* FeSb2 (Pnnm): r2SCAN meta-GGA magnetic moment per atom 0.00 μB per atom
* tetragonal Mn2Ca2Si2C (I4/mmm, no. 139): r2SCAN+rVV10 magnetic moment per atom 0.00 μB per atom
* tetragonal YbSe2 (P4/nmm, no. 129): r2SCAN meta-GGA magnetic moment per atom 0.21 μB per atom
* orthorhombic VF4 (vanadium tetrafluoride) (Pmna, no. 53): r2SCAN+U+rVV10 magnetic moment per atom 0.00 μB per atom